First-principles data

Q: What does PBEsol on HSE06 geometries give for a Mn dopant on a Ga site (Mn_Ga) in IGZO in #10 (Ga and Zn ordered in rows, charge +1, spin 3/2, about Cs symmetry, nucleus: In with 6 O at 2.13 to 2.26 Å, 3.62 Å from the atom with the most spin, mean of 2 alike)?
A: The net spin on the atom (in its Voronoi cell) is 0.004 electrons.

Task: estimate the transition-state theory on ωB97M-V//r²SCAN+rVV10 result for the reaction benzaldehyde → benzaldehyde* (bound by its C and its O) on amorphous Al2O3 film surface with an areal OH density of 7.2/nm² (surface cell area 1.11 nm², p = 10 Pa) (remark: r2SCAN+rVV10 missed its lab check on sticking probabilities; one patch of a glass that a learned potential made; the product can fall back, so it assumes a further step that takes 1 s; the product is barely a minimum; the slab has a lower form; with estimated vibrations).
Answer: log10 of the net rate per site in s⁻¹, ignoring competing reactions (150 °C) -13.7, log10 of the net rate per site in s⁻¹, ignoring competing reactions (250 °C) -13.9, log10 of the net rate per site in s⁻¹, ignoring competing reactions (350 °C) -14.2 and log10 of the net rate per site in s⁻¹, ignoring competing reactions (450 °C) -14.3

Task: estimate the r2SCAN result for substitutional N on the O site in amorphous In-Zn-O (In:Zn = 1:2) (charge 0, with N bonded to Zn at 1.93 Å, In at 2.22 Å, In at 2.28 Å, In at 2.38 Å) (remark: a learned potential made the glass).
Answer: Bader charge of that N -1.21 e

Task: estimate the HSE06 on r²SCAN+rVV10 geometries result for Ce-substituted Pca2₁ Hf0.5Zr0.5O2, 3.12% of cation sites (no applied stress, Zr16Hf15CeO64 quasirandom supercell (one configuration), homogeneous reversal via polar-spacer layer interchange) (remark: not checked against measurements; may be too low, as this method's own top may lie elsewhere; another path to the same state is lower).
Answer: switching barrier 44.9 meV per formula unit